Sr2BN2Br (space group R-3m, rhombohedral), neutral strontium monovacancy, 24-atom supercell, elemental reference states by DFT (r2SCAN) (remark: doubtful: it includes the strain energy of another functional's geometry) -> E_form 6.80 eV
ordered Hf0.25Zr0.75O2 (space group P-4m2, tetragonal), neutral hafnium monovacancy, 48-atom supercell, elemental reference states by DFT-PBE -> E_form 16.12 eV
In9Ni2K (space group P6/mmm, hexagonal), neutral nickel monovacancy, 24-atom supercell, elemental reference states by DFT (LDA) -> E_form 0.58 eV
In4PAs2Sb (space group Pmm2, orthorhombic), neutral antisite phosphorus on the antimony sublattice, 32-atom supercell, elemental reference states by MACE-MPA-0 (machine-learned potential) -> E_form -0.22 eV
CuLa2O4 (space group Cmce, orthorhombic), neutral oxygen monovacancy (5-fold site), 28-atom supercell, elemental reference states by AM05 (remark: doubtful: it includes the strain energy of another functional's geometry) -> E_form 4.29 eV
MgHf (space group R-3m), neutral Hf vacancy, 32-atom cell, Hf-rich by PET-MAD-S 1.6 (machine-learned potential) -> E_form 1.72 eV
ordered In0.5Al0.5P (space group R3m, rhombohedral), neutral aluminum monovacancy (site 3 of 4), 48-atom supercell, elemental reference states by r²SCAN+D3(BJ)-ATM (remark: doubtful: it includes the strain energy of another functional's geometry) -> E_form 5.42 eV
AlGa5P3Sb3 (space group P3m1, trigonal), neutral phosphorus self-interstitial, 36-atom supercell, elemental reference states by PBE+D3 (remark: doubtful: it includes the strain energy of another functional's geometry) -> E_form 1.60 eV
NbP (space group I4_1md, tetragonal), neutral niobium self-interstitial, phosphorus-rich, 36 atoms/cell by MACE-MPA-0 (machine-learned potential) -> E_form 6.51 eV
GeBiTe2 (space group R-3m), neutral Bi vacancy, 28-atom cell, from the pure elements by PET-OMat-S (machine-learned potential) -> E_form -0.85 eV
Ge3Si2C (space group Cm, monoclinic), neutral carbon monovacancy (next to 1 Ge and 3 Si), 36-atom supercell, elemental reference states by PET-OMat-S (machine-learned potential) -> E_form -0.39 eV
Sn2GeSiO8 (space group C2/m), neutral O vacancy (next to 1 Ge and 2 Sn), 36-atom cell, from the pure elements by DFT (LDA) -> E_form 4.08 eV
GaLiNa2As2 (space group Cmce, orthorhombic), neutral arsenic monovacancy (site 2 of 2), 24-atom supercell, elemental reference states by PET-OMat-S (machine-learned potential) -> E_form 2.14 eV
NbTa2CN2 (space group P1, triclinic), neutral carbon monovacancy, 36-atom supercell, elemental reference states by DFT-PBE -> E_form 1.04 eV
RbCs2I3 (space group I4/mmm, tetragonal), neutral antisite cesium on the rubidium sublattice, 30-atom supercell, elemental reference states by MACE-MPA-0 (machine-learned potential) -> E_form -0.12 eV
Ga3InSe3S (space group P3m1, trigonal), neutral antisite sulfur on the selenium sublattice (site 1 of 3), 32-atom supercell, elemental reference states by SevenNet-0+D3(BJ) (machine-learned potential) -> E_form -0.23 eV
Zr2Al4C5 (space group R-3m, rhombohedral), neutral zirconium monovacancy, 33-atom supercell, elemental reference states by BLYP (remark: doubtful: it includes the strain energy of another functional's geometry) -> E_form 7.26 eV
CsCl-type MnHg (space group Pm-3m), neutral Hg vacancy, 32-atom cell, Mn-rich by MACE-MPA-0 (machine-learned potential) -> E_form 1.53 eV
YLa3O6 (space group P3m1, trigonal), neutral oxygen monovacancy (site 5 of 6), 30-atom supercell, elemental reference states by SevenNet-0 (machine-learned potential) -> E_form 6.18 eV
Ru3YB2 (space group P6/mmm, hexagonal), neutral antisite ruthenium on the yttrium sublattice, 36-atom supercell, elemental reference states by DFT (r2SCAN) (remark: doubtful: it includes the strain energy of another functional's geometry) -> E_form 2.55 eV
Li4SiO4 (space group P-1, triclinic), neutral oxygen monovacancy (site 2 of 4), 54-atom supercell, elemental reference states by DFT-PBEsol (remark: doubtful: it includes the strain energy of another functional's geometry) -> E_form 6.16 eV
ordered CoGe0.25Si0.75 (space group R3, rhombohedral), neutral antisite germanium on the silicon sublattice, 32-atom supercell, elemental reference states by DFT (r2SCAN) -> E_form 0.97 eV
ScGe2SbTe5 (space group P3m1, trigonal), neutral tellurium monovacancy (next to 3 Sc), 36-atom supercell, elemental reference states by rVV10 -> E_form 2.98 eV
PtS (space group P42/mmc), neutral S-on-Pt antisite, under -1% of biaxial strain in the (001) plane, 32-atom cell, Pt-rich by SevenNet-l3i5 (machine-learned potential) -> E_form 1.92 eV